DFT results

crystal, symmetry, system, theory, remark, result
Ba-Sr compound Ba₅Sr₂, "R3̄m, No. 166", "(112̄0) slab, 3.4 Å thick film", r2SCAN, -, WF 2.27 eV
K3SiF7, P4/mbm, "neutral F vacancy (3-fold site), 44-atom cell", WC, -, calculated largest spacing between adjacent energy levels near the Fermi level 3.516 eV; calculated HOMO-LUMO energy gap ΔE_HL 1.653 eV
Nb₃WC₄ (niobium tungsten carbide), "R3̄m, No. 166", "(112̄0) slab, 7.8 Å thick film", HSE06, -, WF 3.93 eV
Ti₃WMo₂B₄ (titanium tungsten molybdenum boride), "Amm2, No. 38", -, r2SCAN-L, -, density of states within about 0.4 eV of the Fermi energy 0.372 states/eV per atom
TiSn₂S₂Se₄, "C2/m, No. 12", -, mBEEF, doubtful: it includes the strain energy of another functional's geometry, formation energy from the elements -0.59 eV atom⁻¹
MgCu₂GeTe₄, "I4̄2m, No. 121", -, r2SCAN+rVV10, doubtful: it includes the strain energy of another functional's geometry, formation energy from the elements -0.31 eV atom⁻¹
Pb4S2SeTe, R-3m, "(10-10) surface, 3.7 Å film", r2SCAN+rVV10, -, electron affinity 3.77 eV
La-Pt-Ni-Zn compound La₂PtNiZn₄, "Amm2, No. 38", -, LDA, doubtful: it includes the strain energy of another functional's geometry, formation energy from the elements -0.52 eV atom⁻¹
ScInTe₃ (scandium indium telluride), "Cmc2₁, No. 36", "free-standing 2D crystal, layer count 1", r2SCAN, -, effective mass of electrons 0.32 m0
Sc-Hf-Zn compound Sc₂HfZn₆, "P6/mmm, No. 191", "(101̄0) slab, 6.4 Å thick film", r2SCAN, -, mean nearest-neighbour distance 2.637 angstrom; extent of the slab's atomic coordinates along the surface normal 4.347 angstrom; shortest interatomic distance 2.496 angstrom
Sr-Ca-Bi compound SrCa₈Bi₆, "R3̄, No. 148", -, PET-OMAD-S (machine-learned potential), without LO-TO splitting, highest-frequency Γ mode without LO–TO splitting 202 cm⁻¹
Sb₂AsS₂, "C2/m, No. 12", "Ag_Sb (3-fold site), sublattice concentration 1/12", rVV10, -, substitutional energy 1.50 eV
Ag₄SiSe₄, "Cm, No. 8", -, r2SCAN+D3(BJ), doubtful: it includes the strain energy of another functional's geometry, formation energy from the elements -0.20 eV atom⁻¹
Pd-Pt-Zn-Cd compound Pd₆Pt₂Zn₃Cd, "I4mm, No. 107", -, r2SCAN+SOC, -, atomic volume 14.8 A^3/atom
wurtzite InAs, -, "Ti_In, sublattice concentration 1/18", optPBE-vdW, "doubtful: the moment doesn't fit the electron count, so bands are partly filled on this k-mesh", M_tot per cell 0.750 Bohr magnetons; max. atomic spin moment m_s 0.587 Bohr magnetons
Y₈CN₃, "R3̄m, No. 166", "Ta_Y (next to 3 N), sublattice concentration 1/32", HSE06, doubtful: it includes the strain energy of another functional's geometry, substitutional energy 1.77 eV
Zn-Ga-Al compound Zn₂Ga₃Al₆, "R3̄m, No. 166", "Vac_Ga× (site 1 of 2), calculated in a cell of 44 atoms", r2SCAN+D3(BJ), -, density of states within about 0.4 eV of the Fermi energy 0.330 states/eV per atom
Mo₂SSe₂Te, "P6̄m2, No. 187", "Mo_Se× (site 1 of 2), supercell size: 36 atoms, reference: pure elements", N12, doubtful: it includes the strain energy of another functional's geometry, E_f 4.79 eV
Cr₄SnS₈ (chromium tin sulfide), "F4̄3m, No. 216", "(001) slab, 15.0 Å thick film", HSEsol, -, net magnetization 0.92 μB/atom
Cs₂Na₃LiAs₂ (cesium sodium lithium arsenide), "Pm, No. 6", "Vac_Cs× (site 2 of 2), supercell size: 32 atoms, reference: pure elements", PBEsol, -, E_f 1.53 eV
La-Pd-Ag-In compound LaPdAg₂In₄, "R3̄m, No. 166", -, HSE06, doubtful: it includes the strain energy of another functional's geometry, formation energy from the elements -0.42 eV atom⁻¹
Rb₂PdO₂ (rubidium palladium oxide), "Immm, No. 71", "(010) slab, 9.2 Å thick film", HSE12s, -, calculated bandgap 1.47 eV
BaCaZn, I4mm, "(110) surface, 13.6 Å film", r2SCAN, -, density of states within about 0.2 eV of the Fermi energy 0.927 states/eV per atom
Ti-Ag-Al compound TiAg₄Al, "Cmmm, No. 65", -, LAK, doubtful: it includes the strain energy of another functional's geometry, formation energy from the elements 0.17 eV atom⁻¹